- (0 1 0) ordered In0.25Al0.75Sb surface [Cm], film thickness 6.6 Å: PBEsol (remark: doubtful) electron work function 4.9 eV
- Hf2PtAu [P21/m], (100) surface, 10.2 Å film: LDA electron work function 3.7 eV
- Ti2Pd2Ag, film, in (100) orientation,, thickness: approx. 15 Å, indexing: ordered cell, substitution: Au for outermost Pd: r2SCAN (remark: doubtful) electron work function 3.9 eV
- (1 0 0) Ir3Zn7 surface [C2/m], film thickness 20.0 Å: HSE06 electron work function 4.8 eV
- (1 0 0) ScZrS surface [P4/nmm], film thickness 5.4 Å: PBEsol electron work function 3.4 eV
- Ag2Cu3Al2 [C2/m], (001) surface, 6.9 Å film: vdW-DF2 electron work function 4.6 eV
- (1 1 0) TiMn2Sb surface [Fm-3m], film thickness 4.2 Å: r2SCAN (remark: doubtful) electron work function 3.9 eV
- TiFeIrGa [F-43m], (110) surface, 4.2 Å film: vdW-DF2 electron work function 4.7 eV
- (0 0 1) NiBi2O6 surface [P42/mnm], film thickness 4.9 Å: PBEsol electron work function 5.2 eV
- (0001) CrRu3 surface [P63/mmc], film thickness 10.6 Å: PBEsol electron work function 5.0 eV
- (0 0 1) Mg2Sc2Co surface [I4/mmm], film thickness 10.0 Å: LDA electron work function 3.2 eV
- (0 0 1) Fe4Zn3 surface [I4/mmm], film thickness 10.0 Å: BEEF-vdW electron work function 4.1 eV
- ZrMoSi [Pnma], (100) surface, 10.4 Å film: HISS electron work function 2.9 eV
- YMnSiN, film, in (100) orientation,, ~7 Å thick, indexed on the ordered crystal's axes: r2SCAN electron work function 3.7 eV
- (1 0 0) LaFeSi2 surface [Cmcm], film thickness 6.2 Å: BEEF-vdW electron work function 4.0 eV
- (1 0 1) RhPd5 surface [P4/mmm], film thickness 10.6 Å: r2SCAN electron work function 4.8 eV
- (10-10) CaMgPt2Al2 surface [P-3m1], film thickness 7.6 Å: LDA electron work function 4.5 eV
- Sc2AgGa2 [P4/mbm], (100) surface, 6.7 Å film: vdW-DF3-opt2 electron work function 3.8 eV
- LaCoPdP2, film, in (110) orientation,, film thickness ca. 8 Å, Miller indices {100} in the underlying tetragonal lattice, Ru substitution at the outermost Co positions: HSE06 electron work function 3.9 eV
- (0 1 0) AgSnCrSe3 surface [Cmcm], film thickness 21.5 Å: PBEsol electron work function 4.5 eV
- (10-11) Sc4HfAl2 surface [R-3m], film thickness 12.3 Å: PBEsol electron work function 3.4 eV
- Mn2CrGeN [I4/mcm], (100) surface, 10.3 Å film: HSE06 (remark: doubtful) electron work function 3.3 eV
- Cr6Rh5Pt [Immm], (001) surface, 5.6 Å film: r2SCAN (remark: doubtful) electron work function 4.6 eV
- HfNb6Mo2, film, in (001) orientation,, thickness: approx. 9 Å, indexing: ordered cell, substitution: Ti for outermost Nb: PBEsol+SOC electron work function 3.5 eV